Task: estimate the transition-state theory on rev-vdW-DF2//r2SCAN+rVV10 result for the reaction O-H* + GaCl3 → O-GaCl2* + HCl at a full inhibitor layer of aniline (bound by aniline + OH* → C6H6N* + H2O; 4.2 per nm²), less one molecule per cell, on amorphous HfO2 surface with an OH density of 6.7 nm⁻² (supercell area 1.19 nm², p_gas = 10 Pa) (remark: not checked against measurements; one patch of a glass that a learned potential made; with estimated vibrations).
Answer: Arrhenius activation energy of the reaction from the adsorbed state at 250 °C 0.71 eV, decadic logarithm of the rate coefficient in s⁻¹ for reaction out of the adsorbed state at 250 °C 6.3, log10 of the reverse rate constant in s⁻¹ at 250 °C 8.4 and base-10 logarithm of the reactive sticking coefficient, 250 °C -2.0